DFT results

DFT-PBEsol predicts that Sc in place of Al at the Al3Sc(111)/AlN(000-1) (wurtzite, N-terminated) coincidence interface (one antisite atom per 1.16 nm², matched at 4:13 surface cells, rotated by 13.9°, AlN strained by 3.2% and 3.2%) (remark: the same calculation in r2SCAN missed its lab check; an idealized interface, with no sites tried inside the AlN; the conductor would break within itself first; the fracture surfaces are metastable) has a Rice–Wang ΔW_sep per antisite atom, antisite on the Al3Sc fracture surface (negative = embrittling) of 0.37 eV.